Computed values

tetragonal V2SrLi2O7 [#139] by r2SCAN -> electron density-of-states effective mass 1.39 m_0, m*e along the lightest axis 0.27 m_0, interband spacing to the next-higher band at the electron band edge 0.03 eV, hole density-of-states effective mass 4.98 m_0, hole effective mass in the lightest direction 1.43 m_0, effective hole mass mh* along the direction of largest mass 17.19 m_0
K2SiAs2 [Ibam] by an independent-particle absorption spectrum (r2SCAN+rVV10, shifted to HSE06's gap) (remark: by direct transitions alone, 0.44 eV above the indirect gap) -> photon energy at which the absorption coefficient reaches 1 μm⁻¹ 2.15 eV
double perovskite In2MnNiO6 by r2SCAN+U -> conduction-band effective mass 1.57 m_0
Rb2CaSnF6 [Fm-3m] by r2SCAN -> magnetization M 0.0 μ_B/atom
hexagonal NaCoO2 (sodium cobalt oxide) [#194], temperature: 300 by Boltzmann equation in PET-OMat, on a structure that the potential relaxed and DFT didn't -> fractional contribution of the wave-like channel to κph at T = 300 K from the BTE using a machine-learning potential (MLP) 1 %, fraction of the scattering of heat-carrying phonons arising from four-phonon (4ph) processes at 300 K in a Boltzmann transport calculation with a machine learning interatomic potential (MLIP) 14 %, MLIP-BTE mean free path Λ50 at 50% thermal conductivity accumulation at 300 K 28.9 nm
K2HfF6 [Fm-3m] by HSE06 -> volume 18 Å³ per atom
L11 silver antimony telluride by HSE06+D3 -> density 7.59 g/cm3, energy above the lowest-energy combination of other phases 11 meV/atom [experiment: AgSbTe2 (Fm-3m): density 7.12 g/cm³ (X-ray density)]
TeBr2Cl2 [P2/c] by HSE06 -> calculated smallest direct band-gap energy Eg,dir 3.14 eV
Nb2CCl2 [P-3m1] by r2SCAN+rVV10 -> density 5.33 g/cm3, energy above the lowest-energy combination of other phases -23 meV/atom, cohesive energy of the solid 6.00 eV per atom, density of states at the Fermi energy 0.32 per eV per atom
tetragonal W4VTi [#123] by r2SCAN -> formation energy -0.1 eV per atom
rhombohedral AgTaF6 (silver hexafluorotantalate) [#148] by HSE06 -> calculated band gap 5.4 eV
rhombohedral Zr2PSe2 [#166] by the learned potential PET-MAD, at its own relaxed structure and not DFT's -> MLIP-relaxed volume 23.40 Å³ per atom, ML-potential energy of formation for structures optimised with the same potential -1.583 eV per atom, formation energy with respect to competing phases, with relaxations and energies from the same ML interatomic potential -11 meV/atom
rhombohedral Sc2CBr2 [#166] by r2SCAN -> high-frequency dielectric constant ε∞ 7.25
rhombohedral HgCeN2 [#166], temperature: 300 by Boltzmann equation in r2SCAN -> orientationally averaged κ_lat at 300 K from r2SCAN 19.5 W m⁻¹ K⁻¹
hexagonal CaNaSb [#194] by r2SCAN+rVV10 (remark: without LO-TO splitting) -> highest Γ-point phonon frequency 205 cm⁻¹
SrPoO3 [Pnma] by r2SCAN -> conduction-band effective mass 0.30 m_0
cubic SnCuLi [#216], wavelength: 633, thickness: 10 by PBEsol, for the best-conducting or the mean polarisation (remark: above a zero of ε1 at 3.06 eV that is too damped to count) -> energy of the first plasmon for the polarisation of highest conductivity or averaged over polarisations 12.88 eV
hexagonal AcLaBr6 [#174] by r2SCAN+rVV10 -> volume 32 Å³ per atom
orthorhombic ordered RbTa0.5Nb0.5O3 [#46] by r2SCAN -> energy above the lowest-energy combination of other phases 24 meV/atom
orthorhombic ReScB2 [#62] by r2SCAN -> bulk modulus 237 GPa
SrAgP [P63/mmc] by derived from strained cells' stresses (r2SCAN) -> longitudinal speed of sound 4.6 km s⁻¹
monoclinic Cr3InS6 [#12] by r2SCAN+rVV10 -> formation energy -0.9 eV per atom
trigonal TaLaSiO6 [#149] by r2SCAN -> magnetization M 0.0 μ_B/atom
NbOBr2 [P-1], gap: HSE06, wavelength: 473, thickness: 500 by an independent-particle absorption spectrum (r2SCAN+D4, shifted to HSE06's gap) -> calculated blueshift of the optical absorption onset from the electronic band gap 0.31 eV, spread of the absorption onset energy E_onset between polarisations 1.39 eV, absorption coefficient at 473 nm 0.48 per μm, theoretical maximum solar cell efficiency for a film 500 nm thick 13.4 %, real refractive index (473 nm) 2.69, birefringence Δn at 473 nm 0.858